At the HSE06+D3 level, ordered PSe$_{1.5}$S$_{0.5}$ [Cm] (remark: doubtful: the result may have an error that comes from the set-up or the analysis) shows a mean distance from the P site to its first shell of neighbours of 2.416 Å.
At the LDA level, Ca2MgAu4Ga3 [P-4m2] shows a density of states within about 0.2 eV of the Fermi level of 0.445 states/eV per atom.
According to r²SCAN, Al$_{4}$Ni$_{5}$W [P4/mmm] (-3% (001) biaxial strain) has a strain normal to the (001) plane of 4.767 %.
At the rVV10 level, CH$_{4}$N$_{2}$Se [P2$_{1}$2$_{1}$2] (pressurized to 2 GPa) shows a hole mass (harmonic mean over directions) of 0.946 m_e.